Si(111), with one H on each top Si atom, etch step (*Si)GeF3 → *SiF + GeF2(g) (GeF2 leaving), 1.15 nm² cell; transition-state theory on HSE06-D3(BJ)//r²SCAN+rVV10 with a CCSD(T) cluster correction (remark: r2SCAN+rVV10 missed its lab check on barriers); log10 of the first-order rate constant (s⁻¹) for crossing the reaction barrier at 25 °C -9.4; log10 of the first-order rate constant (s⁻¹) for crossing the reaction barrier at 250 °C 0.3; log10 of the first-order rate constant (s⁻¹) for crossing the reaction barrier at 600 °C 5.4
otherwise unpassivated InAs(110) surface, reaction Cl* + H* → HCl(g) (recombinative desorption) at two bonded surface atoms (In-Cl and As-H), 1.57 nm² cell; transition-state theory on r²SCAN+rVV10 (remark: this method missed its lab check on barriers); log k (base 10, s⁻¹), 400 °C 4.3; log k (base 10, s⁻¹), 550 °C 5.9; log k (base 10, s⁻¹), 700 °C 7.0
(0001) surface of β-Si<sub>3</sub>N<sub>4</sub> covered with OH (6.0 nm⁻²) and NH (6.0 nm⁻²), reaction O-H* + InMe3 → O-InMe2* + CH4 (first ligand exchange), 1.50 nm² cell; transition-state theory on r²SCAN+rVV10 (remark: this method missed its lab check on barriers); base-10 log of the elementary-step rate constant, in s⁻¹, from the adsorbed initial state at 300 °C 9.0; base-10 log of the elementary-step rate constant, in s⁻¹, from the adsorbed initial state at 400 °C 9.7
(2×1)-reconstructed Si<sub>0.5</sub>Ge<sub>0.5</sub>(100) surface with each dimer atom terminated by one hydrogen atom, etch step (*Ge)(*Si)Ge(OH)2 + H2O(g) + H2O(g) → (*Si)Ge(OH)3 + *GeH + H2O(g) (H2O breaking the Ge-Ge back bond, with a second H2O as the proton's relay; once the site has reacted with 1 H2O), at the Ge that starts bonded to O at 1.79, O at 1.80, Si at 2.40 and Ge at 2.44 Å, whose 2.44 Å bond breaks, 1.22 nm² cell; transition-state theory on r²SCAN+rVV10 (remark: this method missed its lab check on barriers; one random arrangement of the alloy); log base 10 of the per-second reaction rate constant of the adsorbed species at 25 °C -22.4; log base 10 of the per-second reaction rate constant of the adsorbed species at 250 °C -7.9; log base 10 of the per-second reaction rate constant of the adsorbed species at 600 °C -0.2
hydroxylated rutile SnO<sub>2</sub>(110) with 4.7 terminal and 4.7 bridging OH groups per nm², reaction O-H* + Sn(hmds)2 → O-Sn(hmds)* + SiMe3(NHSiMe3) (first ligand exchange; hmds = bis(trimethylsilyl)amido), 1.29 nm² cell; transition-state theory on HSE06-D3(BJ)//r²SCAN+rVV10 (remark: r2SCAN+rVV10 missed its lab check on barriers; crowded by its periodic images; other bonds change too; sensitive to the slab's thickness); log10[k(100 °C)/s⁻¹], starting from the adsorbed state 7.6; log10[k(200 °C)/s⁻¹], starting from the adsorbed state 8.6; log10[k(300 °C)/s⁻¹], starting from the adsorbed state 9.3; log10[k(400 °C)/s⁻¹], starting from the adsorbed state 9.7
otherwise clean GaP(110), reaction SH* → S* + H* (decomposition of an adsorbed fragment; the group's H moves to a surface P atom that is three or more bonds from its site, and its S atom bonds to a surface Ga atom that is two bonds from its site) at two bonded surface atoms (Ga-SH and P-H), 1.25 nm² cell; transition-state theory on HSE06-D3(BJ)//r²SCAN+rVV10 (remark: r2SCAN+rVV10 missed its lab check on barriers); decimal logarithm of the barrier-crossing rate constant in s⁻¹ from the initial state at 400 °C 6.3; decimal logarithm of the barrier-crossing rate constant in s⁻¹ from the initial state at 550 °C 7.2; decimal logarithm of the barrier-crossing rate constant in s⁻¹ from the initial state at 700 °C 7.9
Ti(0001) with 3.4 Cl/nm² on the terrace, etch step *TiCl2 + *Cl → TiCl3(g) (the Ti is an adatom, and takes Cl from the terrace), 1.19 nm² cell; transition-state theory on RPBE//r²SCAN+rVV10 (remark: not checked against measurements; its electronic state is in doubt; r2SCAN+rVV10's magnetism here may be an artefact; the products lie above the transition state); common logarithm of the elementary-step rate constant in s⁻¹ at 25 °C, referenced to an intermediate 4.1; common logarithm of the elementary-step rate constant in s⁻¹ at 250 °C, referenced to an intermediate 8.0; common logarithm of the elementary-step rate constant in s⁻¹ at 600 °C, referenced to an intermediate 10.1
α-cristobalite SiO2(101) with 4.9 single silanols per nm², etch step (*NH)SiF2(CH3) + HF(g) + H2O(g) → *NH2 + H2O(g) + SiF3(CH3)(g) (HF breaking the last Si-N back bond, with H2O as the proton's relay), 1.63 nm² cell; transition-state theory on HSE06-D3(BJ)//r²SCAN+rVV10 with a ωB97M-V cluster correction (remark: r2SCAN+rVV10 missed its lab check on barriers; the products lie above the transition state); log base 10 of the per-second reaction rate constant of the adsorbed species at 25 °C 0.4; log base 10 of the per-second reaction rate constant of the adsorbed species at 250 °C 5.2; log base 10 of the per-second reaction rate constant of the adsorbed species at 600 °C 7.6
pristine Al(111) surface, reaction OMe* + H* → MeOH (ligand's removal by adsorbed hydrogen; following MeOH → OMe* + H*), 1.10 nm² cell; transition-state theory on RPBE//r²SCAN+rVV10 (remark: not checked against measurements); log k (base 10, s⁻¹), 100 °C 2.5; log k (base 10, s⁻¹), 200 °C 4.9; log k (base 10, s⁻¹), 300 °C 6.4; log k (base 10, s⁻¹), 400 °C 7.5
chlorinated α-Al<sub>2</sub>O<sub>3</sub>(0001) bearing 5.1 nm⁻² terminal Cl and 5.1 nm⁻² bridging OH, reaction O-H* + TiCl4 → O-TiCl3* + HCl (first ligand exchange), 1.37 nm² cell; transition-state theory on HSE06-D3(BJ)//r²SCAN+rVV10 (remark: r2SCAN+rVV10 missed its lab check on barriers); base-10 log of the elementary-step rate constant, in s⁻¹, from the adsorbed initial state at 300 °C -2.5; base-10 log of the elementary-step rate constant, in s⁻¹, from the adsorbed initial state at 400 °C -0.1
clean Ge(111)-(2×2) adatom reconstruction, reaction Al(CH3)3(g) → Al(CH3)2* + CH3* (dissociative adsorption; Al(CH3)2 goes to the Ge rest atom and CH3 to the Ge adatom) at an adatom and the nearest rest atom (bare Ge and bare Ge), 1.66 nm² cell; transition-state theory on r²SCAN+rVV10 (remark: this method missed its lab check on barriers); log10[k(300 °C)/s⁻¹], starting from the adsorbed state 9.4; log10[k(400 °C)/s⁻¹], starting from the adsorbed state 9.8; log10[k(500 °C)/s⁻¹], starting from the adsorbed state 10.2
otherwise unpassivated AlSb(110) surface, reaction H* + H* → H2(g) (recombinative desorption) at two top atoms that face each other across a trough (Al-H and Sb-H), 1.61 nm² cell; transition-state theory on RPBE//r²SCAN+rVV10 (remark: r2SCAN+rVV10 missed its lab check on barriers); log k (base 10, s⁻¹), 400 °C 9.1; log k (base 10, s⁻¹), 550 °C 9.8; log k (base 10, s⁻¹), 700 °C 10.3